Simulation summary

At the DFT (LDA) level, single layer Si2SSe of SnS type (upper: Si and S, lower: Si and Se) (displacement rotated to the zigzag direction, cell fixed to the polar phase) (remark: not checked against measurements; the gap closes away from the polar form, so it's sensitive to the k-mesh; the gap closes, so it's sensitive to the k-mesh) shows a total-energy difference E − E(polar) of 173.18 meV per 4-atom cell.
At the RPBE//r2SCAN+rVV10 level, the reaction O-H* + O-SnI3* → (O)2SnI2* + HI (later ligand exchange; following O-H* + SnI4 → O-SnI3* + HI; the grafted Sn is bonded to one O of the surface) on amorphous SiO2 with 4.1 OH per nm² (1.45 nm² cell) (remark: not checked against measurements; one patch of a glass that a learned potential made) shows a reaction energy ΔE with the products at infinite separation of 1.11 eV, a reaction energy with the products still adsorbed of 1.29 eV and a volatile by-product desorption energy of -0.18 eV.
According to DFT-HSE06, magnesium replacing aluminum (MgAl) in theta-alumina (space group C2/m) (Al site, CN = 6 (O), d_avg = 1.93 Å, M = 2 μB (q = +1), 1 μB (q = 0)) (remark: the carrier changes its orbital on the way; from an extrapolated curve; such barriers missed their lab check, and real ones can be far lower) has a classical hole trapping barrier from configuration-coordinate potential energy curves, defect charge 0 before capture of 0.18 eV and a Marcus barrier height for hole trapping at the defect with charge 0 of 0.18 eV.
According to HSE06-D3(BJ)//r2SCAN+rVV10 with a ωB97M-V cluster correction, the etch step (*Si)2(*SiF)SiF + CF3(g) → (*Si)(*SiF)SiF(CF3) + *Si• (CF3• breaking the Si-Si back bond) on fluorine-passivated Si(100)-2×1 surface with one fluorine atom on each dimer atom (cell area 1.18 nm²) (remark: not checked against measurements) has an E_ads of the reactant (negative if bound) of -0.19 eV and an E(product) − E(separated reactants) of -0.61 eV.
At the r2SCAN+rVV10//rev-vdW-DF2 level, the reaction PtF6* + Al* → PtF5* + AlF* on Pt(111) (remark: the same calculation in rev-vdW-DF2 missed its lab check; a lower minimum lies just before the saddle; no saddle was found on the path; the top lies below the separated reactants or products) shows an energy barrier of the proposed pathway from the isolated adsorbed reactants of -0.25 eV.
At the ωB97M-V/SMD//B3LYP-D4 level, the aqueous cleavage of the Si-O bond of SiF-O at a corner of the prism Si6O9, on the edge between its two triangles, whose other corners bear H (a cluster model of SiO2) by acid hydrolysis with H3O⁺ (1 M etchant, 3 more waters treated explicitly, associative channel) (remark: this method missed its lab check; a structure keeps a stray imaginary mode; probably too high, as the hydronium must stay beside the bond) shows an electronic energy change from the isolated reactants to the fourth TS (cleavage of the silicon–oxygen bond) of 31.9 kJ/mol.
According to harmonic transition-state theory on optB88-vdW//rev-vdW-DF2, scission of surface-bound Mo(CH2CHCH2)(CO)2 into surface-bound Mo(CH2CHCH2)(CO) and CO on Mo(111) (remark: the same calculation in rev-vdW-DF2 missed its lab check on barriers; a lower minimum than the products' lies just after the saddle) has a log10 of the reverse reaction rate per site in s⁻¹ at unit coverages and 300 °C of 12.1.
At the DFT-r2SCAN level, mode I cleavage on (111) in lithium fluoride (LiF) (space group Fm-3m) (fracture surfaces ending in Li and F layers respectively, originally 1.15 Å apart) (remark: may depend on the slab's thickness) shows a decohesion energy for complete rigid separation of 10.053 J m⁻².
At the DD-r2SCAN level, chromium replacing titanium (CrTi) in antiferrodistortive strontium titanate (total magnetic moment 1 μB for q = +1 and 2 μB for q = 0) (remark: depends on the cell's size; may include a distortion of the host itself; such values missed their lab check) shows a vertical emission energy for radiative capture of an electron by the defect in charge state +1 of 1.53 eV and a vertical photoionization energy for hole emission from charge state +1 of 2.22 eV.
According to transition-state theory with Eckart tunneling on PW6B95-D3(BJ)//ωB97X-D3(BJ), the gas-phase proton-transfer reaction B(CH3)(OH)2 + H2O → B(OH)3 + CH4 (remark: the same calculation in ωB97M-V missed its lab check on rates) has a log10 of the high-pressure-limit rate constant (cm³ molecule⁻¹ s⁻¹) at 100 °C of -34.2, a log10 of the high-pressure-limit rate constant (cm³ molecule⁻¹ s⁻¹) at 200 °C of -29.9, a log10 of the high-pressure-limit rate constant (cm³ molecule⁻¹ s⁻¹) at 300 °C of -27.0 and a log10 of the high-pressure-limit rate constant (cm³ molecule⁻¹ s⁻¹) at 400 °C of -24.9.
According to a collision-limit estimate on PBE0-D3(BJ), the gas-phase reaction [AlMe2(SMe)]2 → 2 AlMe2(SMe) (remark: not checked against measurements) has an upper-limit estimate of log10(k∞ / s⁻¹) at T = 200 °C of 0.2, an upper-limit estimate of log10(k∞ / s⁻¹) at T = 300 °C of 3.7 and an upper-limit estimate of log10(k∞ / s⁻¹) at T = 400 °C of 6.1.
According to r2SCAN ΔSCF on r2SCAN+rVV10 geometries, a surface Sn atom (bonded to 6 O, and to Zn of the adsorbate; 2.1 Å below the adsorbate-free surface's top heavy atom) beside the adsorbed product of the step O-H* + O-ZnEt* → (O)2Zn* + C2H6 (earlier: ZnEt2 binds at O-H and loses Et as C2H6) on hydroxylated rutile SnO2(110) with 4.7 terminal and 4.7 bridging OH per nm² (adsorption density 0.78 nm⁻²) (remark: its lab check passed, but had no case like this; its calibration, in a metal, may not carry over; the product may have lower forms) has a binding energy Eb of the tin 3d5/2 level with respect to the vacuum level of the surface without adsorbates (calibrated to one measured line) of 491.95 eV.
According to rev-vdW-DF2, AlClF2 adsorbed on Al-terminated D023-ZrAl3(110) (remark: this method missed its lab check on binding energies) has a harmonic free energy of adsorption at 10 Pa and 200 °C of -1.01 eV, a harmonic free energy of adsorption at 10 Pa and 300 °C of -0.75 eV and a harmonic free energy of adsorption at 10 Pa and 400 °C of -0.49 eV.
At the HISS level, V_As+Cl near the interface of Al2O3 and As-terminated In0.5Ga0.5As(001) (1.1 Å into the In0.5Ga0.5As from its upper (001) interface with Al2O3, arsenic-terminated (interface 1)) (remark: one site in one model; a metastable level in HSE06; the glass itself may hold the carrier; includes a wider rearrangement of the stack; its depth differs with its charge; the same calculation in HSE06 missed its lab check) shows a defect transition level (+1/0) above EV of In0.5Ga0.5As of 0.77 eV.
According to DFT-r2SCAN, interfacial Ru at coincident Ir(111)/w-AlN(000-1) (N-terminated) (most open Ir site substituted (one solute per 0.77 nm²), 4:3 commensurate cells, misorientation 30°, AlN strains 1% and 1%) (remark: not checked against measurements; an idealized interface, with no sites tried inside the AlN) has an E_seg vs. substitutional solute in bulk Ir (E_seg < 0: segregation favored) of 0.30 eV.
According to PBEsol on r2SCAN geometries, nickel replacing nitrogen (Ni_N) in vanadium nitride (VN) (space group P-6m2) (remark: not checked against measurements) has a defect formation energy of dissolved Ni, chemical potentials set by bulk Ni and N2 of 7.77 eV.